DFT results

compound & symmetry & method & hole mass in the heaviest direction [mₑ] & holes' distance to the next band at their edge [eV] & electrons' least distance to the next band, among the states near their edge [eV] & holes' least distance to the next band, among the states near their edge [eV] & distance from the electrons' edge to the other spin's [eV] & distance from the holes' edge to the other spin's [eV] \\
\hline
In$_2$MgS$_2$Se$_2$ & R$\bar{3}$m & r2SCAN+rVV10 & 25.93 & 0.21 & 1.03 & 0.00 & 0.00 & 0.00 \\
GaGeO$_5$Y & Pbam & DFT-r2SCAN & 7.86 & 0.00 & 0.94 & 0.00 & 0.00 & 0.00 \\